DFT results

Formula & Symmetry & Case & Functional & Remark & Result \\
\hline
ZnO & P63mc & O vacancy at the I2 stacking fault on (0001), charge 0 & r²SCAN & not checked against measurements & ΔE_seg (site adjacent to the fault plane, nearest position, negative = segregation favored) -0.013 eV; E_seg at the most stable site near the fault, negative for binding -0.015 eV \\
diamond cubic elemental silicon & - & substitutional Mg impurity (Mg_{Si}), most stable configuration of each charge state & HSE06 & - & (-/0) charge transition level above the VBM 0.47 eV; dε(0/-1)/dP, referenced to the VBM -3 meV/GPa; linear pressure coefficient of E_CBM − ε(0/-1) -14 meV/GPa \\
β-Si₃N₄(0001) surface terminated with 6.0 OH nm⁻² and 6.0 NH nm⁻² & - & reaction O-H* + Mo(MeCp)(CO)2(NO) → O-Mo(CO)2(NO)* + MeCpH (Mo(MeCp)(CO)2(NO) = dicarbonyl(methylcyclopentadienyl)(nitrosyl)molybdenum), cell footprint 1.50 nm², gas pressure set to 10 Pa & transition-state theory on r2SCAN+rVV10 & this method missed its lab check on sticking probabilities; a higher saddle may lie on the way; an unconfirmed saddle; the slab has a lower form & log10 of the net rate per site in s⁻¹ at 150 °C, for this reaction in the absence of competing ones -10.2; log10 of the net rate per site in s⁻¹ at 250 °C, for this reaction in the absence of competing ones -8.6; log10 of the net rate per site in s⁻¹ at 350 °C, for this reaction in the absence of competing ones -7.5; log10 of the net rate per site in s⁻¹ at 450 °C, for this reaction in the absence of competing ones -6.7 \\
free-standing GaSe monolayer with P at the Se site & - & - & HSE06 & such values missed their lab check & (0/+) charge transition level above the VBM 0.41 eV; (0/+) charge transition level below the CBM 2.43 eV; charge-state transition energy E(+1/0) on the absolute vacuum scale -5.90 eV; (-/0) charge transition level above the VBM 1.16 eV; (-/0) charge transition level below the CBM 1.69 eV; charge-state transition energy E(0/-1) on the absolute vacuum scale -5.15 eV \\
the reaction SiHF* → SiF* + H* on Ru/Si-terminated CsCl-type RuSi(110) & - & - & harmonic transition-state theory on rev-vdW-DF2 & this method missed its lab check on barriers & lg(k_fwd/s⁻¹) at 200 °C 6.6; lg(k_fwd/s⁻¹) at 300 °C 7.7; lg(k_fwd/s⁻¹) at 400 °C 8.6; log10 of the backward rate constant in site⁻¹ s⁻¹ at 300 °C and unit coverages 7.1 \\
fluorosilicate glass (SiOF) with 7% F (modelled as Si36F8O68) & - & reaction Si-F + HF → Si-F + HF of one molecule with one Si-F bond, at one 1.59 Å bond picked for a low product, with the attacked Si bonded to 1 F and 3 O, and the leaving F to 1 Si & transition-state theory on r2SCAN+rVV10 & not checked against measurements; the glass is a bond-switching model; no tunnelling or back reaction & decadic logarithm of the kinetic prefactor in s⁻¹ with the zero-point vibrational term at 25 °C 13.2; log10(k/s⁻¹) at 400 °C, with the molecule already next to the bond 0.4; reaction rate per bond at 400 °C in equilibrium with a gas reservoir at 1 bar (log10 of the value in s⁻¹) -3.0; decadic logarithm of the kinetic prefactor in s⁻¹ with the zero-point vibrational term at 400 °C 12.5; log10(k/s⁻¹) at 900 °C, with the molecule already next to the bond 5.3; reaction rate per bond at 900 °C in equilibrium with a gas reservoir at 1 bar (log10 of the value in s⁻¹) 0.7 \\
amorphous InGaZnO_x (In/Ga/Zn molar ratio 4/1/1) & - & O atom (bonded to 2 In and 1 Zn at 1.96 to 2.07 Å), defect-free, melt-quenched sample 2 & HSE06 on r2SCAN geometries & such values missed their lab check; a learned potential made the glass & C_Q (e²qQ/h) of ¹⁷O 5.66 MHz \\
CaCuIn₂ intermetallic & Cmcm, No. 63 & r2SCAN-relaxed structure, a < c < b & r2SCAN+SOC & - & mean Fermi velocity v_F 8.14 ×10⁵ m/s \\
a-WO₃ with 4.1 OH/nm² (W native oxide model) & - & reaction Ru(dmpd)2 → C14H21Ru* + H* (by C-H scission; Ru(dmpd)2 = bis(2,4-dimethylpentadienyl)ruthenium), 1.46 nm² of surface per supercell & r2SCAN+rVV10 & an unconfirmed saddle; one patch of a glass that a learned potential made & Bader partial charge on the reacting W atom in the transition-state structure 2.87 e; Bader partial charge on the reacting O atom in the transition-state structure -1.00 e; Bader partial charge on the reacting C atom in the transition-state structure -0.50 e; Bader partial charge on the reacting H atom in the transition-state structure 0.41 e \\
surface-hydroxylated m-HfO₂(1̄11) (2.3 OH_t and 2.3 OH_br per nm²) & - & F atom (in F4HMoO; bonded to Mo, and to Hf of the surface; one of 2 alike) of the adsorbed product of the step O-MoF5* + H2O → O-MoF4(OH)* + HF (earlier: MoF6 binds at O-H and loses F as HF), surface concentration Γ = 0.76 nm⁻² & HSE06 ΔSCF on r2SCAN+rVV10 geometries & not checked against measurements; the product may have lower forms & F 1s BE shift (reference: F attached to Mo in MoF₆ vapor) -3.07 eV \\
(101̄4) surface of NiCl₂ & - & top Ni atom (originally bonded to 5 Cl) carrying 1 OCH3 (the surface has 1 Cl fewer), periodic surface cell, 1.44 nm² in area & r2SCAN+rVV10 & - & Bader partial charge on the nickel atom 1.15 e; overall QTAIM (Bader) charge of the ligands -0.59 e; outward displacement Δz of the nickel atom -0.10 Å; shortest nickel–surface bond length 2.28 Å; remaining back-bond count of the Ni atom to the surface 4 \\
low-cristobalite SiO₂ (101) facet terminated by single silanols at 4.9/nm² & - & C atom (in a molecule with no bond to the surface; bonded to 3 H and C; one of 4 alike) of intact adsorbed SiH2(NEt2)2, surface concentration Γ = 0.61 nm⁻² & HSE06 ΔSCF on r2SCAN+rVV10 geometries & its lab check passed, but had no case like this & C 1s BE (vs. E_vac of the adsorbate-free surface, one-point calibration to experiment) 290.59 eV \\